Calculated properties

We ran r2SCAN meta-GGA on In6P2As3Sb in P-4m2 and found that its unit-cell parameter a is 4.329 angstrom and its lattice constant c is 18.30 angstrom.
We ran HSE06 hybrid DFT on rhombohedral I₂RbTl(10-10) surface in R-3m, #166 (8.7 Å film) and found that its computed lowest direct band-gap energy E_dir is 3.316 eV.